DFT results

With r2SCANh, we obtain for C14 YOs$_2$ an Os spin moment of 0.26 μ_B. With PBE+D3, we obtain for ScOs$_2$ (No. 194) an Os spin moment of 0.00 μ_B.